DFT results

| crystal | symmetry | system | functional | remark | result |
|---|---|---|---|---|---|
| OH-terminated amorphous TiO2 (4.1 OH nm⁻²) | - | reaction O-[C3H9Si]* + Ti(NMe2)4 → O-Ti(NMe2)3* + [C3H9Si]NMe2 (Ti(NMe2)4 = tetrakis(dimethylamido)titanium) at a full inhibitor layer of (dimethylamino)trimethylsilane (bound by SiMe3(NMe2) + H* → SiC3H9* + C2H7N; 3.4 per nm²), 1.46 nm² of surface per supercell | r2SCAN+rVV10 | not checked against measurements; one patch of a glass that a learned potential made; the separated products may be too high | E(separated products) − E(separated reactants) -0.46 eV |
| clean (110) surface of NiAl | - | I atom (bonded to Si, and to Ni of the surface) of intact adsorbed SiI4, θ = 1.08 nm⁻² | r2SCAN ΔSCF on r2SCAN+rVV10 geometries | not checked against measurements; at best metastable, as a reacted form is lower | BE(I 3d5/2) + Φ(adsorbate-free surface) − BE(I 3d5/2, I bonded to Si in SiI4 gas) -1.49 eV; I 3d5/2 CLS in the initial-state approximation, relative to I bonded to Si in gas-phase SiI4, after addition of the adsorbate-free slab's work function 1.15 eV; I 3d5/2 final-state shift (screening part only) vs. Si-bonded I in SiI4(g), after adding the adsorbate-free surface work function -2.64 eV |
| wurtzite AlN | P63mc | migration of the Zn interstitial, path: the lowest for long-range travel within one plane, charge 0 | hybrid DFT (HSE06) | not checked against measurements | E_mig 0.43 eV |
| Al(N(CH3)2)2F* dissociation to Al(N(CH3)2)F* + N(CH3)2* on the Al/Ir termination of IrAl(110) | - | - | harmonic transition-state theory on RPBE//rev-vdW-DF2 | - | log10 k_fwd (s⁻¹) at 200 °C 5.0; log10 k_fwd (s⁻¹) at 300 °C 6.5; log10 k_fwd (s⁻¹) at 400 °C 7.5; log₁₀(k_−1/s⁻¹), reverse step, per site with θ = 1 for each reacting adsorbate, T = 300 °C 7.4; log10 γ at 300 °C, γ = reaction probability per gas-surface collision -1.6 |
| amorphous multicomponent oxide with In, Ga and Zn cations in a mole ratio of 1:3:2 | - | O atom (neighbours Ga at 1.88 Å (which has 4 O), Ga at 1.93 Å (5 O), Zn at 1.93 Å (4 O)), sample 1, generated by quenching, no defect introduced, smeared by 1 eV, energy axis anchored to the peak position measured for ZnO | LAK with a full core hole on r2SCAN geometries | not checked against measurements; a learned potential made the glass | maximum cross section σ_max of the sole O K-edge absorption peak 1.40 Mb |
| wurtzite AlN alloyed with Gd at 25% of the cation sites | - | zero stress, single Al36Gd12N48 SQS, homogeneous polarization switching via the nonpolar h-BN-like phase | DFT (r2SCAN) | not checked against measurements | polarisation switching barrier 284.1 meV per formula unit; energy difference between the reversed and initial states at fixed dopant positions 12.1 meV per formula unit |
| Sb_4 cluster on graphene | - | most stable structure that is 3D or stands on the surface | r2SCAN+rVV10 | - | min. d(Sb–Sb), intracluster 2.82 Å; min. distance to a surface carbon atom 3.60 Å; qB(cluster) 0.04 e; net Hirshfeld spin moment of the cluster 0.0 μB; adhesion energy relative to the free cluster frozen in its supported geometry (positive = bound) 0.50 eV |
| adsorbate-free (111) surface of CoSi2 with Si/Co/Si as its top three atomic layers | - | Cl atom (bonded to Si and Co of the surface; one of 2 alike) of reacted SiCl4 (split into Cl2Si (on Co) and 2 × Cl (on Co and Si)), θ = 0.91 nm⁻² | PBEsol ΔSCF on r2SCAN+rVV10 geometries | its lab check passed, but had no case like this; other products may be lower | Cl 2p3/2 binding energy (referenced to the Fermi level, calibrated to one measured line) 198.83 eV |
| beta-Ga2O3 | C2/m | W-for-Ga substitution (W_{Ga}), at the Ga site with 6 O neighbors (average distance 2.00 Å), spin moment 1 μB in the +2 charge state and 2 μB in the +1 charge state | DD-r2SCAN | such values missed their lab check | vertical luminescence energy for conduction-band electron capture, initial defect charge +2 0.95 eV; vertical absorption energy for exciting an electron from the defect at charge +1 to the conduction band 3.11 eV |
| gaseous IrCp(NH3) | - | name: ammine(cyclopentadienyl)iridium | r2SCAN-D4//ωB97X-D3(BJ) | not checked against measurements | vertical IP 5.75 eV; adiabatic ionisation energy 5.73 eV; adiabatic electron affinity (rearranged anion) 0.32 eV; vertical detachment energy of the rearranged anion 0.76 eV |
| 4-layer stack of InSe in AbbA BccB CbbC BccB stacking | - | site letters run upward through the stack, cations lowercase and anions uppercase | rev-vdW-DF2 | not checked against measurements | valence-band maximum (VBM) vs. vacuum above the slab -5.656 eV; conduction band minimum relative to the top vacuum level -5.036 eV |
| Ga-Nb co-doped m-ZrO2 (P21/c), 3.12 cat% Ga and 3.12 cat% Nb | - | 0 GPa, Zr30GaNbO64 quasirandom supercell, single configuration | DFT (LDA) | not checked against measurements | mean optical dielectric constant 5.34 |
| hexagonal PtPb intermetallic | P63/mmc | - | hybrid DFT (HSE06) | not checked against measurements | Fermi surface area (both spin channels included) 29.2 Å⁻²; average Fermi velocity 11.8 ×10⁵ m/s; DOS at EF 0.354 states/(eV atom) |
| cubic BAs | F-43m | Fe-for-B substitution (Fe_{B}), q = +1, defect density 1×10²⁰ cm⁻³, without phonon-carrier scattering | r2SCAN + T-matrix and Boltzmann transport | this method missed its lab check on dopants that give free carriers | phonon thermal conductivity kph at room temperature for a Casimir length of 20 nm 18.7 W/m-K; phonon thermal conductivity kph at room temperature for a Casimir length of 100 nm 50.4 W/m-K; phonon thermal conductivity kph at room temperature for a Casimir length of 1000 nm 101 W/m-K |
| the reaction RuCp2* → Ru(cyclo[CCHCHCHCH])(Cp)* + H* on Ru(10-11) | - | - | rev-vdW-DF2 | this method puts whole depositions too far uphill | reaction energy relative to isolated adsorbed species, without coadsorbate interactions -3.00 eV |
| H2F3⁻-induced Si–O bond scission in Si(CH3)(OH)2–OSiH3 (low-k OSG cluster model) in aqueous solution | - | explicit solvation by 3 further H2O, 1 mol dm⁻³ etchant, by an associative mechanism | ωB97M-V/C-PCM//B3LYP-D4 | this method missed its lab check | Gibbs energy change ΔG for forming the prereaction complex from the separated reactants at 25 °C 12.2 kJ/mol; ΔG_TS1 referenced to the separate reactants (Si–F bond making and H transfer, T = 25 °C) 54.1 kJ/mol; free-energy difference at 25 °C (first intermediate, an adduct, minus separated reactants) 30.4 kJ/mol; Gibbs free energy change from the isolated reactants to the second transition state (hydrogen transfer) at 25 °C 48.6 kJ/mol; ΔG(separated reactants → adduct Int2) at 25 °C 47.1 kJ/mol; Gibbs energy ΔG at 25 °C of the third TS referenced to the separated reactants (Si–O bond rupture accompanied by 2 hydrogen transfers) 55.8 kJ/mol |
| amorphous In2O3 | - | In atom (bonded to 5 O and 1 H; to 6 O without the defect; 1.97 Å from the defect) at an O vacancy holding two H (charge 0; as two H on metals; the missing O was bonded to 4 In; nearest metals In at 2.0 Å, In at 2.2 Å, In at 2.3 Å, In at 2.6 Å and In at 3.7 Å) | LAK on r2SCAN geometries | such values missed their lab check, which had only other elements; a learned potential made the glass; the sign means little, as η is near 1 | nuclear quadrupole interaction constant C_Q(¹¹⁵In) -241 MHz |
| α-Al2O3 | - | interstitial Al (Al_{i}), defect charge +2, electron spin 1/2, point symmetry ~C3 | hybrid DFT (HSE06) | this charge is never the stable one | net unpaired spin on all aluminum atoms combined 0.56 electrons; net unpaired spin on all oxygen atoms combined 0.43 electrons |
| zinc-blende BN | - | Fe-for-B substitution (Fe_{B}), defect conc. 1E20/cm³, zero charge, 5 unpaired e⁻ | HSE06 (partly with r2SCAN force constants) + T-matrix and Boltzmann transport | the same calculation in r2SCAN missed its lab check; leaves out scattering by the defect's spin or reorientation | average phonon-defect scattering rate at 3 THz due to the mass difference only 0.33 ns⁻¹; average phonon-defect scattering rate at 4 THz due to the mass difference only 1.2 ns⁻¹; average phonon-defect scattering rate at 6 THz due to the mass difference only 11 ns⁻¹; average phonon-defect scattering rate at 8 THz due to the mass difference only 100 ns⁻¹; average phonon-defect scattering rate at 12 THz due to the mass difference only 170 ns⁻¹; average phonon-defect scattering rate at 16 THz due to the mass difference only 71 ns⁻¹ |
| the gas-phase reaction SiCl(CH3)3 + Si(NH2)4 → Si(CH3)3(NHSi(NH2)3) + HCl | - | second reactant: a molecular model of an amino group; surface modeled: silicon nitride | r2SCAN-D4//ωB97X-D3(BJ) | not checked against measurements | ΔHTS (298 K, singlet, step 2 of 2, vs. separated reactants) -6.1 kJ/mol |
| single In atom on S-deficient freestanding monolayer 1T-TiS2, one S atom removed from the top surface | - | - | HSE06+rVV10 on r2SCAN+rVV10 geometries | not checked against measurements; a trap on the path costs more to leave | through-layer migration barrier for an atom landing on the upper face, relative to its landing site 2.63 eV; energy barrier for penetration through the sheet from below, measured from the landing site 2.90 eV |
| gaseous Rh(C2H4)(CO) | - | name: carbonyl(ethylene)rhodium | CCSD(T)//ωB97X-D3(BJ) | not checked against measurements | vertical IP 8.17 eV; vertical first electron affinity 1.56 eV; adiabatic electron affinity (EA_a) 1.79 eV; vertical detachment energy of the anion 1.97 eV |
| aqueous cleavage of the Si-N bond of SiCl(OH)2-NHSiH3 (a cluster model of nitride with leftover Cl) by F⁻ | - | explicit solvation by 3 further H2O, 1 mol dm⁻³ etchant, by an associative mechanism | r2SCAN-D4/SMD//B3LYP-D4 | this method missed its lab check | Gibbs energy change ΔG for forming the prereaction complex from the separated reactants at 25 °C 1.0 kJ/mol; ΔG‡(TS1) vs. separated reactants (Si–F formation, 25 °C) 21.3 kJ/mol; Gibbs free energy of the intermediate (adduct) relative to the separated reactants at 25 °C -14.6 kJ/mol; free energy at 25 °C of the transition state TS2 for Si–N cleavage with 2-fold H transfer relative to the reactants at infinite separation 60.3 kJ/mol; free energy of the product complex with respect to the isolated reactants at 25 °C -34.2 kJ/mol |
| HfO2:Y (Pca2₁, 6.25% cation-site substitution, 1.56% of O sites vacant for charge balance) | - | film orientation (111), -3% biaxial strain, Hf30Y2O63 simulation cell, one quasi-random structure | DFT (LDA) | not checked against measurements | lattice parameter a 5.123 Å; b-axis lattice parameter 4.944 Å; unit-cell edge c 4.994 Å |
| (2×1) phase of H-capped Si(001) | - | reaction GeCl2(g) + H* → GeHCl2* (insertion in a surface bond) at a surface Ge atom next to Si, simulation box cross-sectional area: 2.36 nm2 | rev-vdW-DF2//r2SCAN+rVV10 | not checked against measurements | reactant adsorption energy (negative if bound) -0.62 eV; relative energy of the product (non-interacting reactants taken as zero) -0.88 eV |
| excess fluorine atom in a-TiSi | - | one simulation cell, energetically preferred site, four Ti atoms at 2.07, 2.12, 2.13 and 2.16 Å, ZPE neglected | DFT (r2SCAN) | not checked against measurements; a site's energy may be too low, if the glass itself settled; a most stable site has a host atom moved to another place, and a lower one may have been missed; a learned potential made the glass | energy change per atom on dissolving from F2 gas into the most stable site -3.32 eV |
| the aqueous cleavage of the Ge-Si bond of GeH3-SiH3 (a cluster model of SiGe) by OH⁻ | - | 3 further explicit waters, etchant at 1 mol/L, direct path with no adduct | r2SCAN-D4/SMD//B3LYP-D4 | this method missed its lab check; ωB97M-V's barriers for Ge and SiGe are far above those from measured etch rates | activation free energy at 25 °C (largest rise from the reactants or any earlier minimum) 115.6 kJ/mol; log10 of the pseudo-first-order Eyring rate constant per bond in s⁻¹ at 25 °C and 1 mol/L etchant -7.5 |
| HfSiO4 | I41/amd | Si on Hf's site, in its lowest form at each charge | DD-r2SCAN | not checked against measurements | relaxation volume (charge state -2, electron reservoir at the VBM) 10.5 Å^3; V_rel (q = -2, EF = CBM) 2.7 Å^3; sensitivity of the defect formation energy to biaxial tensile strain in the (001) plane, charge state -2, electron chemical potential at the VBM -196 meV/%; rate of change of the formation energy with uniaxial-stress tensile strain along [100], q = -2, Fermi energy at the valence band edge, lowest value over orientations -99 meV/%; max. dE_f/dε over orientations (uniaxial stress ∥ [100], tensile ε > 0, q = -2, EF = E_VBM) -87 meV/% |
| gaseous MoCl4(OiPr)⁻ | - | triplet, anion of: tetrachloro(isopropoxo)molybdenum | ωB97X-D3(BJ) | - | energy of zero-point vibrations 2.828 eV |
| adsorbate-free β-Si3N4(0001) | - | O atom (in C2H3O; bonded to C, and to Si of the surface) of reacted acetic acid (split into C2H3O (on N and Si) and OH (on Si)), θ = 0.67 nm⁻² | r2SCAN ΔSCF on r2SCAN+rVV10 geometries | not checked against measurements; the surface is metastable, as it has a lower form; other products may be lower; less sure, as electrons probably drifted into a level that the hole pulls down | O 1s CLS vs. C-bonded O in gas-phase AcOH 0.79 eV; core-hole screening part of the O 1s CLS relative to O bonded to C in an isolated AcOH molecule -1.93 eV |
| low-density amorphous InGaZnO4 (5.53 g/cm³) | - | O atom (bonded to 2 In and 1 Zn; 3.54 Å from the defect) at interstitial H (charge -1; as a hydroxyl; nearest metals Ga at 2.6 Å, Ga at 2.7 Å, Zn at 2.8 Å, In at 2.9 Å and In at 3.0 Å) | LAK on r2SCAN geometries | such values missed their lab check; a learned potential made the glass; metals trap two of the electrons, and in HSE06 such forms are almost never as stable as charge +1; includes a lasting rearrangement of the glass | electric quadrupole coupling constant C_Q of the O-17 nucleus 3.48 MHz |
| Br-adsorbed Ge(100) (θ = 6.3 Br/nm², clean starting surface: p(2×2), buckled dimers) | - | periodic surface cell, 1.28 nm² in area | RPBE//r2SCAN+rVV10 | r2SCAN+rVV10 missed its lab check on level shifts | change in vacuum level on surface modification, aligned to the potential in the slab interior 1.06 eV |